Relaxed structures from a DFT study of Ti(CH3)Cp adsorbed on Si/Ti-terminated C54-TiSi2(131) (axes a < b < c)

They can include metastable forms and reference structures, such as a clean host or a free molecule. Learned potentials proposed many of the starting structures, and made any amorphous part.

A slab (C6H8Si48Ti25), relaxed in rev-vdW-DF2 with the first 36 atoms held:
87
Lattice="11.2998 0 0 -0.3276 9.7828 0 0 0 25" pbc="T T F"
Ti 2.534 0.134 6.02
Si -0.004 1.211 6
Si 8.731 2.317 6.04
Ti 6.192 3.394 6.02
Si 3.653 4.472 6
Si 1.088 5.578 6.04
Ti 9.849 6.655 6.02
Si 7.311 7.733 6
Si 4.746 8.839 6.04
Si 6.667 0.95 6.575
Si 4.103 2.057 6.615
Ti 1.564 3.134 6.596
Si 10.325 4.211 6.575
Si 7.76 5.317 6.615
Ti 5.221 6.395 6.596
Si 2.682 7.472 6.575
Si 0.117 8.578 6.615
Ti 8.879 9.656 6.596
Si 4.083 0.167 8.302
Si 1.518 1.274 8.342
Ti 10.279 2.351 8.322
Si 7.74 3.428 8.302
Si 5.175 4.535 8.342
Ti 2.636 5.612 8.322
Si 0.098 6.689 8.302
Si 8.832 7.796 8.342
Ti 6.294 8.873 8.322
Si 8.189 1.013 8.918
Ti 5.651 2.09 8.898
Si 3.112 3.168 8.878
Si 0.547 4.274 8.918
Ti 9.308 5.351 8.898
Si 6.769 6.428 8.878
Si 4.204 7.535 8.918
Ti 1.666 8.612 8.898
Si 10.427 9.69 8.878
Si 0.517 2.381 10.615
Si 9.275 3.499 10.647
Si 4.169 5.658 10.619
Si 7.831 8.902 10.622
Si 5.593 0.27 10.692
Ti 3.043 1.331 10.682
Ti 6.703 4.601 10.703
Si 1.604 6.78 10.681
Ti 10.364 7.849 10.664
Ti 9.732 1.032 11.199
Si 7.232 2.157 11.193
Ti 2.084 4.302 11.193
Si 10.876 5.396 11.187
Ti 5.746 7.573 11.234
Si 3.242 8.672 11.175
Si 4.613 3.256 11.275
Si 8.284 6.513 11.302
Si 0.618 9.781 11.275
Ti 7.121 0.293 12.892
Ti 10.796 3.516 12.876
Si 8.367 4.521 12.918
Ti 3.129 6.8 12.878
Si 0.691 7.787 12.865
Si 4.676 1.314 12.976
Si 1.966 2.475 12.973
Si 5.665 5.771 13.036
Si 9.266 8.982 12.966
Ti 2.529 0.003 13.439
Si 3.597 4.329 13.425
Si 11.254 1.025 13.486
Si 8.778 2.082 13.514
Ti 6.216 3.326 13.469
Si 1.119 5.33 13.513
Si 4.68 8.678 13.484
Ti 9.849 6.495 13.564
Si 7.228 7.654 13.623
Ti 7.556 5.565 15.105
H 10.177 7.413 15.379
H 5.726 2.899 15.495
C 9.514 6.58 15.76
C 6.253 3.786 15.92
H 4.613 5.321 16.011
C 5.595 4.99 16.343
H 10.171 5.928 16.357
H 8.234 2.913 16.517
H 8.854 7.137 16.454
C 7.503 3.713 16.617
C 6.458 5.671 17.224
C 7.636 4.881 17.395
H 6.264 6.641 17.679
H 8.491 5.139 18.014

A slab (C6H8Si48Ti25), relaxed in rev-vdW-DF2 with the first 36 atoms held:
87
Lattice="11.2998 0 0 -0.3276 9.7828 0 0 0 25" pbc="T T F"
Ti 2.534 0.134 6.02
Si -0.004 1.211 6
Si 8.731 2.317 6.04
Ti 6.192 3.394 6.02
Si 3.653 4.472 6
Si 1.088 5.578 6.04
Ti 9.849 6.655 6.02
Si 7.311 7.733 6
Si 4.746 8.839 6.04
Si 6.667 0.95 6.575
Si 4.103 2.057 6.615
Ti 1.564 3.134 6.596
Si 10.325 4.211 6.575
Si 7.76 5.317 6.615
Ti 5.221 6.395 6.596
Si 2.682 7.472 6.575
Si 0.117 8.578 6.615
Ti 8.879 9.656 6.596
Si 4.083 0.167 8.302
Si 1.518 1.274 8.342
Ti 10.279 2.351 8.322
Si 7.74 3.428 8.302
Si 5.175 4.535 8.342
Ti 2.636 5.612 8.322
Si 0.098 6.689 8.302
Si 8.832 7.796 8.342
Ti 6.294 8.873 8.322
Si 8.189 1.013 8.918
Ti 5.651 2.09 8.898
Si 3.112 3.168 8.878
Si 0.547 4.274 8.918
Ti 9.308 5.351 8.898
Si 6.769 6.428 8.878
Si 4.204 7.535 8.918
Ti 1.666 8.612 8.898
Si 10.427 9.69 8.878
Si 5.62 0.239 10.645
Si 0.505 2.396 10.618
Si 4.172 5.644 10.619
Si 7.841 8.892 10.61
Ti 3.043 1.335 10.683
Si 9.252 3.527 10.692
Ti 6.707 4.594 10.684
Si 1.613 6.788 10.692
Ti 10.365 7.854 10.68
Ti 9.722 1.041 11.181
Si 7.229 2.14 11.168
Ti 2.088 4.303 11.223
Si 10.885 5.412 11.172
Ti 5.749 7.554 11.209
Si 3.251 8.686 11.212
Si 0.956 0.002 11.277
Si 4.616 3.248 11.282
Si 8.274 6.51 11.288
Ti 7.153 0.261 12.859
Si 4.713 1.25 12.923
Ti 10.79 3.56 12.886
Ti 3.158 6.808 12.891
Si 0.708 7.834 12.926
Si 1.98 2.489 13.012
Si 8.335 4.541 12.981
Si 5.63 5.721 12.987
Si 9.313 8.994 12.966
Si 11.179 1.101 13.435
Ti 6.189 3.228 13.443
Ti 9.874 6.529 13.447
Si 8.747 2.115 13.502
Si 1.069 5.413 13.495
Si 7.28 7.563 13.492
Si 4.804 8.606 13.538
Ti 2.56 0.077 13.573
Si 3.573 4.349 13.565
Ti 3.837 2.288 15.117
H 6.748 3.707 15.403
H 1.262 9.745 15.392
C 2.508 0.509 15.76
C 5.842 3.236 15.861
H 6.499 1.107 16.161
H 4.581 5.041 16.311
H 2.052 1.25 16.447
C 5.81 1.911 16.412
H 2.73 9.56 16.371
C 4.789 3.988 16.482
C 4.715 1.836 17.295
C 4.083 3.114 17.337
H 4.402 0.954 17.847
H 3.201 3.369 17.923

A slab (C6H8Si48Ti25), relaxed in rev-vdW-DF2 with the first 36 atoms held:
87
Lattice="11.2998 0 0 -0.3276 9.7828 0 0 0 25" pbc="T T F"
Ti 2.534 0.134 6.02
Si -0.004 1.211 6
Si 8.731 2.317 6.04
Ti 6.192 3.394 6.02
Si 3.653 4.472 6
Si 1.088 5.578 6.04
Ti 9.849 6.655 6.02
Si 7.311 7.733 6
Si 4.746 8.839 6.04
Si 6.667 0.95 6.575
Si 4.103 2.057 6.615
Ti 1.564 3.134 6.596
Si 10.325 4.211 6.575
Si 7.76 5.317 6.615
Ti 5.221 6.395 6.596
Si 2.682 7.472 6.575
Si 0.117 8.578 6.615
Ti 8.879 9.656 6.596
Si 4.083 0.167 8.302
Si 1.518 1.274 8.342
Ti 10.279 2.351 8.322
Si 7.74 3.428 8.302
Si 5.175 4.535 8.342
Ti 2.636 5.612 8.322
Si 0.098 6.689 8.302
Si 8.832 7.796 8.342
Ti 6.294 8.873 8.322
Si 8.189 1.013 8.918
Ti 5.651 2.09 8.898
Si 3.112 3.168 8.878
Si 0.547 4.274 8.918
Ti 9.308 5.351 8.898
Si 6.769 6.428 8.878
Si 4.204 7.535 8.918
Ti 1.666 8.612 8.898
Si 10.427 9.69 8.878
Si 5.62 0.24 10.646
Si 0.504 2.396 10.618
Si 4.172 5.645 10.619
Si 7.841 8.892 10.61
Ti 3.042 1.335 10.683
Si 9.251 3.527 10.692
Ti 6.707 4.594 10.684
Si 1.613 6.789 10.692
Ti 10.364 7.854 10.68
Ti 9.722 1.041 11.181
Si 7.229 2.141 11.169
Ti 2.087 4.303 11.221
Si 10.885 5.412 11.172
Ti 5.749 7.555 11.209
Si 3.251 8.687 11.212
Si 0.955 0.002 11.277
Si 4.617 3.248 11.282
Si 8.274 6.51 11.288
Ti 7.153 0.262 12.86
Si 4.712 1.252 12.926
Ti 10.79 3.561 12.886
Ti 3.158 6.809 12.89
Si 0.708 7.835 12.927
Si 1.978 2.489 13.011
Si 8.335 4.541 12.982
Si 5.63 5.722 12.987
Si 9.313 8.994 12.966
Si 11.178 1.102 13.436
Ti 6.189 3.228 13.444
Ti 9.873 6.53 13.446
Si 8.746 2.116 13.503
Si 1.069 5.414 13.495
Si 7.279 7.564 13.492
Si 4.803 8.607 13.539
Ti 2.56 0.079 13.573
Si 3.571 4.351 13.559
Ti 3.83 2.296 15.117
H 6.753 3.69 15.409
H 1.269 9.736 15.395
C 2.509 0.512 15.761
C 5.834 3.239 15.864
H 6.459 1.108 16.209
H 4.593 5.069 16.269
H 2.044 1.252 16.444
C 5.78 1.926 16.441
H 2.737 9.572 16.376
C 4.785 4.016 16.46
C 4.675 1.882 17.315
C 4.058 3.168 17.324
H 4.346 1.016 17.881
H 3.172 3.445 17.892
